Calculated properties

Task: estimate the LAK on r2SCAN geometries result for V-doped SiGe (F-43m, 3.7×10²⁰ cm⁻³, 1.56% of Si sites substituted) (ordered alloy, neutral dopants in a periodic supercell, undoped r2SCAN lattice parameters, without SOC) (remark: not checked against measurements).
Answer: mean energy of the majority-spin V d level in the conduction band (above the valence band edge) 1.51 eV, bottom of the majority-spin V d level in the conduction band (above the valence band edge) 1.22 eV, top of the majority-spin V d level in the conduction band (above the valence band edge) 1.85 eV, filling of the majority-spin V d level in the conduction band 0.0 % and share on V of the majority-spin V d level in the conduction band 44 %